SbTeCl in P3m1
functional: r²SCAN+rVV10 with independent particles and HSE06's gap, at long wavelengths
independent-particle birefringence Δn in the long-wavelength limit: 0.371
independent-particle refractive index in the long-wavelength limit: 3.20

BiBa2 in I4/mmm
functional: r²SCAN
ΔEf: -0.99 eV per atom